DFT results

Formula	Space group	System	Method	Remark	Result
monoclinic (P21/c) ZrO2 with Sr on 3.12% of the cation sites and compensating vacancies on 1.56% of the O sites	-	stress-free, one quasi-random Zr31SrO63 cell	r2SCAN+rVV10	-	one third of the trace of the static dielectric tensor at fixed strain 19.9; smallest principal static relative permittivity, strain-clamped 16.4; second-largest principal static permittivity at constant strain 21.0; largest principal static dielectric constant at fixed strain 22.2
gas-phase reaction ReI4 → ReI3 + I	-	-	ωB97M-V//PBE0-D3(BJ)	a ground state's spin is unsure	bond-breaking enthalpy at 298 K 177.4 kJ/mol; G(products) − G(reactants) at 298 K and 1 bar 135 kJ/mol; G(products) − G(reactants) at 500 K and 1 bar 104 kJ/mol; G(products) − G(reactants) at 700 K and 1 bar 73 kJ/mol
ScAl7N8	Cm	interstitial As, an ordered alloy	DD-RSH-CAM	a lower state may be missing; the guest may have taken a host atom's site; this method missed its lab check	(-1/-3) charge transition level above the VBM 5.31 eV; (-1/-3) charge transition level below the CBM 0.70 eV
diamond cubic silicon	Fd-3m, no. 227	Zr interstitial, charge +2, spin 1, about C3v symmetry, nucleus: Si with 4 Si at 2.35 Å, 6.12 Å from the atom with the most spin, mean of 6 alike	PBEsol on HSE06 geometries	the isotropic part lacks core polarization	²⁹Si a$_{iso}$ -3.61 MHz; ²⁹Si anisotropic hyperfine parameter b (with A∥ = a + 2b) -0.48 MHz
beta-Si$_3$N$_4$ (0001) surface bearing 6.0 NH$_2$ and 6.0 NH per nm²	-	etch step (*N)2(*NH)SiF + H2(g) → (*N)2SiHF···*NH2 (H2 adding across the Si-N back bond (to *NH)), 1.50 nm² slab cell	transition-state theory on ωB97M-V//r2SCAN+rVV10	r2SCAN+rVV10 missed its lab check on barriers	log10(rate/s⁻¹) per free site, from the gas at 1 Torr and 25 °C -43.3; log10(rate/s⁻¹) per free site, from the gas at 1 Torr and 250 °C -23.1; log10(rate/s⁻¹) per free site, from the gas at 1 Torr and 600 °C -12.4
CH$_3$C(O)CHC(O)O on Cu(111)	-	-	r2SCAN+rVV10//rev-vdW-DF2	the same calculation in rev-vdW-DF2 missed its lab check	formation energy w.r.t. CH$_4$(g) + H$_2$O(g) + H$_2$(g) 5.30 eV
180° polarization domain wall on the (110) plane of orthorhombic Hf$_{0.5}$Zr$_{0.5}$O$_2$ (space group No. 29, Pca2_1)	-	with the tetragonal pattern kept and the polar layers in register, cations ordered in planes that alternate along c	LDA on r2SCAN+rVV10 geometries	not checked against measurements; the cell's two walls differ	domain wall energy 339.4 mJ/m²; wall-migration barrier for the entire wall advancing one step, each O staying in its own cation tetrahedron 80.9 mJ/m²
intermediate formed when Ga(CH$_3$)$_3$ undergoes gas-phase ligand exchange with TiCl$_4$ to yield Ga(CH$_3$)$_2$Cl and Ti(CH$_3$)Cl$_3$	-	singlet spin state, old bonds retained alongside the new	ωB97X-D3(BJ)	-	interatomic distance R(Ga-C) for the bond cleaved during the reaction 2.07 Å; Mayer bond order of the reaction's scissile Ga–C bond 0.63; interatomic distance R(Ti-Cl) for the bond cleaved during the reaction 2.40 Å; Mayer bond order of the reaction's scissile Ti–Cl bond 0.74; Ga-Cl bond distance (bond that forms during the reaction) 2.38 Å; Ga-Cl Mayer bond order (bond formed by the reaction) 0.44
gaseous CoCp(CO)(PH3)	-	name: carbonyl(cyclopentadienyl)(phosphine)cobalt	binary-encounter-Bethe (BEB) theory on Hartree-Fock orbitals with an ωB97M-V threshold	not checked against measurements; its ionization threshold is unsure; Hartree-Fock's electronic state may differ from DFT's	k$_{ion}$ (Maxwellian electrons, k$_{BT}$ = 2 eV) 1.1e-15 m³/s; k$_{ion}$ (Maxwellian electrons, k$_{BT}$ = 3 eV) 5.6e-15 m³/s; k$_{ion}$ (Maxwellian electrons, k$_{BT}$ = 5 eV) 2.9e-14 m³/s; k$_{ion}$ (Maxwellian electrons, k$_{BT}$ = 10 eV) 1.4e-13 m³/s
polar orthorhombic (Pca21) ZrO2 with Gd on 18.8% of the cation sites and compensating vacancies on 4.69% of the O sites	-	stress-free, one quasi-random Zr26Gd6O61 cell	HSE06	not checked against measurements; the polar phase is strongly distorted; a more distorted form of the stress-free polar phase is lower	Hill-averaged bulk modulus 186 GPa; VRH shear modulus 80 GPa
cristobalite-like germanium diselenide	I-42d, no. 122	B incorporated on the Ge sublattice	HSE06	a further charge may be stable; not checked against measurements	most positive stable charge state 1 e; lowest value of q among the stable charge states -1 e
aqueous reaction in which a water molecule, assisted by HF, cleaves the Si-F bond of SiH$_3$-F	-	with 3 extra explicit water molecules and 1 M etchant, via an associative route other than the lowest route identified	r2SCAN-D4/SMD//B3LYP-D4	this method missed its lab check	largest free energy barrier at 25 °C measured from the reactants or any preceding minimum 63.2 kJ/mol